We ran r2SCAN+rVV10//rev-vdW-DF2 on Mo(PF3)6 adsorbed on the silicon-terminated (112) face of tetragonal MoSi2 already covered with 3.6 iodine atoms per square nanometer (1.65 nm² surface supercell) (remark: the same calculation in rev-vdW-DF2 missed its lab check on clean surfaces) and found that its adsorption energy, with more negative values meaning stronger binding is -0.74 eV and its adsorption energy difference from the bare surface (positive if weaker) is -0.10 eV.

When Sn(NMe2)4 adsorbed on bare rutile TiO2(110) (coverage 0.87 per nm², intact) is calculated with HSE06-D3//r2SCAN+rVV10 (remark: not checked against measurements; depends on the slab's thickness; at best metastable, as a reacted form is lower in r2SCAN+rVV10), the Ead (negative values indicate attraction to the surface) is -2.26 eV.

When Sn(NMe2)4 adsorbed on a free monolayer of h-BN (coverage 0.74 per nm², intact) is calculated with ωB97M-V//r2SCAN+rVV10 (remark: not checked against measurements), the Ead (negative values indicate attraction to the surface) is -0.80 eV.

We ran r2SCAN+rVV10//rev-vdW-DF2 on atomic F on Si-terminated Mo3Si(110) with 17.7 Si per nm² preadsorbed (1.35 nm² surface supercell) (remark: the same calculation in rev-vdW-DF2 missed its lab check on clean surfaces; the search may have missed a lower arrangement of the layer) and found that its adsorption energy, with more negative values meaning stronger binding is -5.33 eV and its adsorption energy difference from the bare surface (positive if weaker) is -0.42 eV.

When ZrCl4/GaP(110), clean surface (undissociated, 0.80 molecules/nm²) is calculated with rev-vdW-DF2//r2SCAN+rVV10 (remark: the same calculation in r2SCAN+rVV10 missed its lab check), the Ead (negative values indicate attraction to the surface) is -1.25 eV.

We ran RPBE//rev-vdW-DF2 on CoH(PF3)4 adsorbed on Co/Si-terminated CoSi(100) precovered with 20.5 Co per nm² (1.56 nm² cell) (remark: the same calculation in rev-vdW-DF2 missed its lab check on clean surfaces; may include the slab's own magnetism; it may split as it lands) and found that its adsorption energy, with more negative values meaning stronger binding is 0.92 eV.

We ran HSE06-D3//r2SCAN+rVV10 on OH on an initially clean, non-crystalline Al2O3 surface (undissociated, 0.90 molecules/nm²) (remark: not checked against measurements; one small patch, and a learned potential made the glass; a bond of the surface opens) and found that its Ead (negative values indicate attraction to the surface) is -1.96 eV.

When AlH2F adsorbed on Al-terminated D023-ZrAl3(110) is calculated with optB88-vdW//rev-vdW-DF2 (remark: the same calculation in rev-vdW-DF2 missed its lab check), the adsorption energy, with more negative values meaning stronger binding is -2.00 eV and the E_form (ref. Al(s), HF(g), H2(g)) is -2.67 eV.

We ran r2SCAN+rVV10//rev-vdW-DF2 on surface-bound SiCl2F2 on (210)-oriented HfSi (silicon termination, axial lengths b < c < a) (remark: the same calculation in rev-vdW-DF2 missed its lab check) and found that its adsorption energy, with more negative values meaning stronger binding is -0.61 eV and its formation energy with HF(g), SiH4(g), HCl(g) and H2(g) as reference species is -5.03 eV.

When ethanethiol adsorbed on clean Ag(111) (undissociated, 0.87 molecules/nm²) is calculated with rev-vdW-DF2 (remark: the same calculation in r2SCAN+rVV10 missed its lab check), the Ead (negative values indicate attraction to the surface) is -0.59 eV.

We ran RPBE//rev-vdW-DF2 on N2H4 on Ir(111) with 7.8 preadsorbed CO per nm² (1.03 nm² surface supercell) (remark: the same calculation in rev-vdW-DF2 missed its lab check on clean surfaces; the layer rearranges into a higher form than its reference, and a lower one may exist) and found that its adsorption energy, with more negative values meaning stronger binding is -0.02 eV and its adsorption energy difference from the bare surface (positive if weaker) is 0.72 eV.

When CH3 on the Al-terminated (100) surface of RuAl precovered with 22.3 Ru/nm² (1.07 nm² surface supercell) is calculated with rev-vdW-DF2 (remark: this method missed its lab check on clean surfaces; the surface itself rearranges; the layer rearranges into a lower form than its reference; the layer is metastable), the adsorption energy, with more negative values meaning stronger binding is -2.86 eV and the adsorption energy difference from the bare surface (positive if weaker) is -0.51 eV.

When N2 adsorbed on GaN(0001) with NH2 on 3/4 of the top Ga atoms and NH3 on the remaining 1/4 (undissociated, 0.95 molecules/nm²) is calculated with ωB97M-V//r2SCAN+rVV10 (remark: not checked against measurements; the slab has an unscreened polarization field), the Ead (negative values indicate attraction to the surface) is -0.11 eV.

We ran HSE06-D3//r2SCAN+rVV10 on W(CO)6 adsorbate on hydroxylated rutile SnO2(110) with surface densities of 4.7 nm⁻² terminal OH and 4.7 nm⁻² bridging OH (undissociated, 0.78 molecules/nm²) (remark: not checked against measurements; depends on the slab's thickness) and found that its Ead (negative values indicate attraction to the surface) is -0.53 eV.

We ran rev-vdW-DF2 on Rh(EtCp)(cod) adsorbed on Rh(111) precovered with 10.2 H per nm² (1.57 nm² cell, cod: 1,5-cyclooctadiene) (remark: this method missed its lab check on clean surfaces) and found that its adsorption energy, with more negative values meaning stronger binding is -1.40 eV and its adsorption energy difference from the bare surface (positive if weaker) is 0.17 eV.

We ran r2SCAN+rVV10//rev-vdW-DF2 on CH2NH surface species on a Ni2Al3(10-11) slab with aluminum termination (remark: the same calculation in rev-vdW-DF2 missed its lab check) and found that its adsorption energy, with more negative values meaning stronger binding is -2.80 eV and its formation energy referenced to gas-phase CH4, NH3 and H2 is -0.12 eV.